First-principles data

## In₂Nb₄Ta₅ (C2/m)
DFT-r2SCAN results
calculated E_g: 0.00 eV

## RhRu₃Y₂Si₄ (P4̄m2)
DFT-r2SCAN results
average volume per atom: 16.5 Å³ per atom